DFT results

Task: estimate the r2SCAN meta-GGA result for an O atom (bonded to 1 In and 2 Ga; 3.82 Å from the defect) at an O vacancy holding one H (charge -1; as H on metal; the missing O was bonded to 2 In and 1 Zn; nearest metals Zn at 1.8 Å, In at 2.3 Å, In at 2.3 Å, Ga at 3.2 Å and Ga at 3.7 Å) in low-density non-crystalline InGaZnO₄ (mass density 4.75 g/cm³) (remark: not checked against measurements; a learned potential made the glass; metals trap two of the electrons, and in HSE06 such forms are almost never as stable as charge +1; without the cell's charged background, about 0.2 eV higher per unit of positive charge; with the core hole its sign may differ).
Answer: ΔE_B(O 1s, initial state) with respect to the pristine-film O average 0.49 eV and initial-state ΔBE(O 1s) vs. the same atom without the defect -0.07 eV